Al4 Ir1 Rh1 Sr2 (Amm2, #38) was studied in r2SCAN, where its reflectivity at 450 nm equals 38 %, its reflectivity at 550 nm equals 49 %, its reflectivity at 633 nm equals 59 % and its reflectivity at 650 nm equals 61 %.
Within r2SCAN, Cu3 Si2 Sr2 (C2/m, #12) is found to have a reflectivity at 450 nm of 42 %, a reflectivity at 550 nm of 49 %, a reflectivity at 633 nm of 49 % and a reflectivity at 650 nm of 49 %.
Au4 Bi1 Mn1 (P4/mmm, #123) was studied in r2SCAN, where its reflectivity at 450 nm equals 55 %, its reflectivity at 550 nm equals 65 %, its reflectivity at 633 nm equals 67 % and its reflectivity at 650 nm equals 68 %.
Y2Cu3AgAl4 (P-4m2) was studied in r2SCAN, where its reflectivity at 450 nm equals 43 %, its reflectivity at 550 nm equals 42 %, its reflectivity at 633 nm equals 66 % and its reflectivity at 650 nm equals 68 %.